Calculated properties

Q: What does rev-vdW-DF2//r²SCAN+rVV10 give for the removal of one surface atom as NbO2(g) on O/Nb(110) with 9.8 O atoms nm⁻² adsorbed on the originally clean surface (surface unit cell of 0.92 nm²) (remark: not checked against measurements; an upper bound)?
A: The energy cost of removal at the easiest site found, with any ligands abstracted from the surface is 7.16 eV.

Task: estimate the r²SCAN+rVV10 result for a wurtzite-phase GaN(0001) layer between two niobium (110) contacts held at the same potential (8 cation planes thick, bcc Nb strained to fit the film, single domain, planes counted from the interface that the polarization points away from) (remark: not checked against measurements; an electrode reconstructed; an interface reacted).
Answer: DOS(EF) of cation plane 7 0.033 per eV per cation and DOS(EF) of cation plane 8 0.11 per eV per cation

Task: estimate the HSE06 on r²SCAN geometries result for an O atom (bonded to 3 In at 2.02 to 2.10 Å) in amorphous In-Zn mixed oxide with a molar In-to-Zn ratio of 5:1 (sample 4, generated by quenching, no defect introduced) (remark: such values missed their lab check; a learned potential made the glass).
Answer: ¹⁷O NMR quadrupolar coupling parameter C_Q 5.21 MHz

Q: What does r²SCAN ΔSCF on r²SCAN+rVV10 geometries give for a Hf atom (in C4H13HfN2O; bonded to 2 N and O, and to 3 O of the surface) of the adsorbed product of the step O-Hf(NMe2)3* + H2O → O-Hf(NMe2)2(OH)* + HNMe2 (earlier: Hf(NMe2)4 binds at O-H and loses NMe2 as HNMe2) on hydroxyl-covered monoclinic HfO2(001) with a bridging OH density of 7.6 × 10¹⁴ cm⁻² (surface concentration Γ = 0.95 nm⁻²) (remark: its lab check passed, but had no case like this; the product may have lower forms; less sure for a transition metal in a compound)?
A: The Hf 4f7/2 binding energy shift relative to the substrate peak is -0.61 eV, the Hf 4f7/2 CLS in the initial-state approximation, relative to the substrate peak is -0.75 eV and the screening component of the substrate-referenced hafnium 4f7/2 binding-energy shift is 0.14 eV.

Q: What does LAK on r²SCAN geometries give for an O atom (of a hydroxyl; neighbours In at 2.10 Å (which has 5 O), Zn at 2.24 Å (4 O), In at 2.28 Å (6 O); H at 0.975 Å; 0.97 Å from the defect) at interstitial H (charge -1; as a hydroxyl; nearest metals Ga at 2.5 Å, In at 2.6 Å, In at 2.7 Å, Zn at 2.8 Å and In at 2.8 Å) in amorphous In-Ga-Zn oxide (In:Ga:Zn = 3:1:1) (remark: such values missed their lab check; a learned potential made the glass; it may ionize in a larger cell; metals trap two of the electrons, and in HSE06 such forms are almost never as stable as charge +1)?
A: The ¹⁷O NMR quadrupolar coupling parameter C_Q is -5.86 MHz and the electric-field-gradient (EFG) asymmetry η is 0.08.

Task: estimate the r²SCAN+rVV10 result for an adsorbed Os monomer on clean NiSi(010) (Miller indices referred to the Pnma cell with shortest edge b) (remark: this method missed its lab check on metal adatoms; the thin slab distorts; the surface is metastable, as it has a lower form).
Answer: adsorption energy relative to the free atom (negative = bound) -8.154 eV

Task: estimate the RPBE//r²SCAN+rVV10 result for the etch step (*Si)3CH + Cl(g) → (*Si)3C• + HCl(g) (Cl• taking H) on 4H-SiC(000-1), with one H on each top C atom (0.98 nm² cell) (remark: not checked against measurements; on the hexagonally stacked one of this polytype's two terraces; the gas has taken charge in one state, which semilocal DFT tends to put too low; without the halogen atom's spin-orbit coupling).
Answer: energy of adsorption before the reaction step (negative if bound) -1.05 eV

Q: What does PBEsol on r²SCAN geometries give for Mg diffusion by exchange with a vacancy in TaB2 (P6/mmm, No. 191) (Ta-site substitutional–vacancy pair, vacancy also on the Ta site) (remark: the same calculation in r2SCAN missed its lab check; a structure wasn't relaxed in its final electronic state)?
A: The activation energy of diffusion at a fixed vacancy concentration is 6.74 eV.

Task: estimate the LAK on r²SCAN geometries result for an O atom (bonded to 1 Ga and 2 Zn; to 1 Ga and 3 Zn without the defect; 3.21 Å from the defect) at an O vacancy (charge +2; the missing O was bonded to 3 Ga; nearest metals Ga at 2.2 Å, Ga at 2.3 Å, Ga at 2.4 Å, Ga at 2.9 Å and Ga at 3.3 Å) in amorphous Ga-Zn oxide (Ga:Zn = 5:1) (remark: such values missed their lab check; a learned potential made the glass).
Answer: ¹⁷O NMR quadrupolar coupling parameter C_Q -3.79 MHz

Q: What does harmonic transition-state theory on r²SCAN+rVV10//rev-vdW-DF2 give for the reaction Mo(CH2CHCH2)Cp(CO)2* → Mo(cyclo[CCHCHCHCH])(CH2CHCH2)(CO)2* + H* on Mo(110) (remark: the same calculation in rev-vdW-DF2 missed its lab check on barriers; an adsorbate's ring lies on the surface, and has nearly left its metal; it probably has a faster way to split)?
A: The lg(k_rev/s⁻¹) at 300 °C, site-normalised, unit coverages is -3.9.

Q: What does r²SCAN on r²SCAN+rVV10 geometries give for an O atom (in HO3Ru; bonded to Ru) of reacted RuO4 (split into GeHO3Ru (with GeH from the slab, on Ge) and O (on Ge)) on H–Ge(100)(2×1) with one Ge–H bond per dimer atom (surface concentration Γ = 0.78 nm⁻²) (remark: other products may be lower)?
A: The Bader atomic charge q(O) in the electronic ground state is -0.64 e.

Task: estimate the BEEF-vdW on rev-vdW-DF2 geometries result for an ordered monolayer of the aminosilane C12H29NSi (O-H* + R-SiMe2(NMe2) → O-SiMe2R* + HNMe2, R = octyl) on hydroxylated rutile SnO2(110), with 4.7 terminal OH and 4.7 bridging OH per nm² (remark: this kind of calculation missed its lab check; sensitive to the slab's thickness).
Answer: most favorable packing density by energy per molecule (2.33 or 3.11) 2.33 molecules/nm²

Task: estimate the HISS result for Au substituting for In (AuIn) in bixbyite In2O3 (on In bonded to 6 O at 2.18 Å on average, magnetization 0 μB per cell at charge +2 and 1 μB per cell at charge +1) (remark: one charge is never the lowest (negative U); this method missed its lab check).
Answer: (+/2+) charge transition level above the VBM 1.81 eV and (+/2+) charge transition level below the CBM 1.74 eV

Q: What does HSE06 hybrid DFT give for the Be-Ti pair (BeAl–TiAl) in wurtzite AlN (charge -1, spin 1/2, about Cs symmetry, nucleus: Al with 4 N at 1.87 to 1.92 Å, 3.26 Å from the atom with the most spin, mean of 2 alike) (remark: the isotropic part lacks core polarization)?
A: The a_iso(²⁷Al) is 10.8 MHz and the axial part b of the aluminum-27 hyperfine interaction (A∥ = A_iso + 2b) is 0.96 MHz.

Q: What does PBEsol on rescaled r²SCAN geometries give for Cl trapped at a vacancy of Ti in TiSi2 (Cmcm) (Cl next to 8 Si, including the vacancy's formation, Cl taken from HCl with release of H2, removed Ti referred to the pure element) (remark: not checked against measurements)?
A: The solution energy E_sol excluding zero-point energy is 6.41 eV and the ZPE-corrected solution energy (ZPE from r2SCAN) is 6.40 eV.

Task: estimate the r²SCAN with HSE06 band edges result for interstitial Ag (Ag_i) in ferroelectric LiTaO3 (Δμi = 0 for all elements, relative to the elemental phases) (remark: a lower state may be missing; the guest may have taken a host atom's site; not checked against measurements).
Answer: formation energy with the Fermi level at midgap 2.10 eV and most stable charge state with the Fermi level at midgap 1 e

Q: What does rev-vdW-DF2 on r²SCAN+rVV10 geometries give for the reaction Si-CH3 + H2S → Si-SH + CH4 of one molecule with one Si-CH3 bond in amorphous Si40C44H60 (SiC:H, [H] = 42 at.%) (reaction at the bond whose TS lies lowest of those examined) (remark: barely checked against measurements; the glass is a bond-switching model; probably about 0.2 eV too low, to judge by coupled cluster on molecules)?
A: The energy barrier relative to the most stable pre-reaction complex at the bond is 1.78 eV.

Q: What does HSE06 hybrid DFT give for a silicon vacancy close to the Si(111)/SiO2 interface (4.9 Å into Si from interface 1, 4-fold Si-coordinated site) (remark: one site in one model)?
A: The net spin moment, q = -1 is 1 μB, the shortest Si-Si distance across the vacancy in charge state -1 is 2.66 Å and the largest atomic Hirshfeld spin population, on Si, charge state -1 is 0.24 μB.

Q: What does rev-vdW-DF2//r²SCAN+rVV10 give for the etch step (*Si)(*SiH)2Si(OCH3) + HF(g) → (*Si)(*SiH)SiF(OCH3) + *SiH2 (HF breaking the Si-Si chain bond) on Si(110), with one H on each top Si atom (1.25 nm² cell) (remark: not checked against measurements)?
A: The energy change on adsorption of the intact reactant (negative if bound) is -0.32 eV and the ΔE_rxn from isolated reactants to product is -0.15 eV.

Q: What does ωB97M-V/SMD//B3LYP-D4 with 12 explicit outer waters and a learned potential's vibrations give for the aqueous conversion of [Bi(C2H7NO)(OH)(H2O)3]²⁺ (pentagonal pyramidal, singlet, ligand bound by 1 alcohol OH and 1 amine N, protonated at coordinated alcohol O) to [Bi(C2H6NO)(H2O)6]²⁺ (dodecahedral, singlet, ligand bound by 1 alcohol O and 1 amine N) (balanced by liquid water; ligand, in any protonation state: ethanolamine) (remark: not checked against measurements; unsure by about 10 kJ/mol)?
A: The standard Gibbs free energy change at 25 °C is 7.0 kJ mol⁻¹.

Task: estimate the r²SCAN with HSE06 band edges result for Ta substituting for Zn (TaZn) in ordered Mg0.25Zn0.75Se (P-43m, No. 215) (chemically ordered alloy) (remark: spin-orbit coupling matters here, and is left out; less sure for a partly filled d or f shell; an unsure finite-size correction; the host's gap may be too narrow).
Answer: (2+/3+) charge transition level above the VBM 0.58 eV and (2+/3+) charge transition level below the CBM 2.06 eV

Task: estimate the HSE06 on r²SCAN+rVV10 geometries result for (Ca, W)-codoped t-ZrO2 (P42/nmc) with dopants on 6.25% and 6.25% of cation sites, respectively (fully relaxed, single Zr28Ca2W2O64 SQS) (remark: not checked against measurements).
Answer: highest occupied level relative to that of the polar Pca2_1 phase, aligned at the anions -0.11 eV and CBM position referenced to the CBM of the polar Pca21 phase, using anion alignment 0.14 eV

Q: What does PBEsol ΔSCF on r²SCAN+rVV10 geometries give for a surface O atom (bonded to H and Zn, and to Al of the adsorbate; donating an H bond to O; 0.7 Å above the adsorbate-free surface's top heavy atom) beside reacted AlMe3 (split into C2H6Al (on O) and CH3 (on Zn)) on hydroxylated wz-ZnO(0001) (5.6 μ-OH nm⁻²) (surface concentration Γ = 0.92 nm⁻²) (remark: its lab check passed, but had no case like this; the slab has an unscreened polarization field; the slab's own field lowers the top's lines by roughly 0.2 eV against the substrate's; other products may be lower)?
A: The BE(O 1s) relative to E_vac of the surface prior to adsorption (single-line experimental calibration) is 534.58 eV and the O 1s binding energy shift relative to the substrate peak is 1.05 eV.

Q: What does PBEsol on r²SCAN geometries give for substitutional La on the W site in amorphous W39Si23N38 (sample mean, one value per site) (remark: not checked against measurements; a learned potential made the glass)?
A: The substitution energy relative to bulk La and bulk W is -0.20 eV.

Q: What does HISS give for the F-vacancy pair (FO–VO) in α-Al2O3 (net magnetization 0 μB (q = -1), 1 μB (q = -2)) (remark: the same atoms are lower as another defect; this method missed its lab check)?
A: The (2−/−) charge transition level above the VBM is 8.69 eV and the (2−/−) charge transition level below the CBM is 0.76 eV.

Q: What does r2SCAN meta-GGA give for an O atom (bonded to 1 In, 1 Ga and 1 Zn; 2.93 Å from the defect) at interstitial H (charge +1; as a hydroxyl; nearest metals Zn at 2.4 Å, In at 2.6 Å, Zn at 2.8 Å, Ga at 3.2 Å and Ga at 3.4 Å) in a-InGaZnO (In:Ga:Zn = 3:2:1) (remark: such values missed their lab check; a learned potential made the glass)?
A: The ¹⁷O NMR quadrupolar coupling parameter C_Q is 5.12 MHz and the electric-field-gradient (EFG) asymmetry η is 0.78.

Q: What does r2SCAN meta-GGA give for interstitially incorporated V in amorphous Si3N4 (cell average, taking the minimum-energy configuration from each cell) (remark: not checked against measurements; a learned potential made the glass; the guest binds to a flaw of the glass in some cells)?
A: The (2+/3+) charge transition level above the VBM is 0.47 eV and the (0/2+) charge transition level above the VBM is 1.47 eV.

Q: What does ωB97M-V/SMD//B3LYP-D4 with 12 explicit outer waters give for aqueous [Zr(H3SiO4)2(OH)3(H2O)]⁻ (octahedral, singlet, ligand bound by 2 O, protonated at O ×6; ligand, in any protonation state: silicate)?
A: The net IAO charge on the outer-sphere waters is -0.12 e.

Q: What does BEEF-vdW on rescaled rev-vdW-DF2 geometries give for migration of the H atom deeper into ZrSi2 at its Si-terminated (021) surface (axes c < a < b, 1.6 H atoms/nm², from its most stable site up to 2.58 Å deep to that 2.58 to 5.16 Å deep) (remark: not checked against measurements)?
A: The ZPE-uncorrected overall barrier is 0.52 eV.

Q: What does r²SCAN+rVV10 give for a gain peak (mostly the symmetric C-H stretch of CH3 bonded to C) in the infrared difference spectrum (after less before, reacting groups only, field normal to the surface, 20 cm-1 line width) of the step O-AlMe(OiPr)* + H2O → O-Al(OH)(OiPr)* + CH4 (earlier: AlMe2(OiPr) monomer binds at O-H and loses Me as CH4) on InGaZnO4 (amorphous, surface OH: 6.9 nm⁻²) (1.2 nm² supercell) (remark: such values missed their lab check in r2SCAN+rVV10; one small patch, and a learned potential made the glass; the product may have lower forms)?
A: The harmonic frequency is 3027 cm^-1.

Q: What does r²SCAN on HSE06 geometries give for the C-C pair (CN–CN) in Si2N2O (Cmc2_1, No. 36) (charge 0, spin 1, about C1 symmetry, nucleus: Si with 1 O at 1.62 Å, 1 N at 1.72 Å and 2 C at 1.81 to 1.82 Å, 1.82 Å from the atom with the most spin) (remark: the isotropic part lacks core polarization)?
A: The ²⁹Si Fermi contact term is 32.1 MHz and the anisotropic ²⁹Si hyperfine constant b (A∥ = a + 2b) is -1.11 MHz.

Q: What does HISS give for Pb substituting for Zr (PbZr) in monoclinic ZrO2 (net magnetization 1 μB (q = -1), 0 μB (q = -2)) (remark: one charge is never the lowest (negative U); this method missed its lab check)?
A: The (2−/−) charge transition level above the VBM is 3.46 eV and the (2−/−) charge transition level below the CBM is 2.68 eV.